First-principles data

harmonic transition-state theory on RPBE//rev-vdW-DF2 gives the reaction N2H4* → 2 NH2* on Mo(321) precovered with 10.8 F per nm² (1.11 nm² cell) (remark: any barrier to entering the layer is left out) a log10 of the probability of reaction per impinging gas molecule at 300 °C, provided the layer does not block it of -7.6.
harmonic transition-state theory on r²SCAN+rVV10//rev-vdW-DF2 predicts that the reaction AlH3(N(CH3)3)* → AlH2(N(CH3)3)* + H* on Rh(111) precovered with 1.3 hfac per nm² (1.57 nm² cell, hfac: hexafluoroacetylacetonate) (remark: the same calculation in rev-vdW-DF2 missed its lab check on clean surfaces' barriers; the slab's lower magnetic state isn't used; may be too fast, as any rise to the separated fragments isn't counted) has a log10 of the probability of reaction per impinging gas molecule at 300 °C, provided the layer does not block it of 0.0.
harmonic transition-state theory on r²SCAN+rVV10//rev-vdW-DF2 predicts that the surface reaction Ir(CH₂CHCH₂)₃_ads → Ir(CH₂CHCH₂)₂(CH₂CCH₂)_ads + H_ads on Ir(111) with 5.6 × 10¹⁴ cm⁻² of preadsorbed NH (surface cell area 1.61 nm²) (remark: the same calculation in rev-vdW-DF2 missed its lab check on clean surfaces' barriers; the layer has a lower arrangement that the search missed; the search may have missed a lower arrangement of the layer; any barrier to entering the layer is left out; may be too fast, as any rise to the separated fragments isn't counted) has a log10 of the probability of reaction per impinging gas molecule at 300 °C, provided the layer does not block it of -3.0.
harmonic transition-state theory on r²SCAN+rVV10//rev-vdW-DF2 gives the reaction Zn(C2H5)2* → Zn(C2H5)* + C2H5* on Ru(0001) precovered with 4.9 C2H5 per nm² (1.02 nm² cell) (remark: the same calculation in rev-vdW-DF2 missed its lab check on clean surfaces' barriers; the layer has a lower arrangement that the search missed; the search may have missed a lower arrangement of the layer; no saddle, as the path falls straight to the products; may be too fast, as any rise to the separated fragments isn't counted) a log10 of the probability of reaction per impinging gas molecule at 300 °C, provided the layer does not block it of 0.0.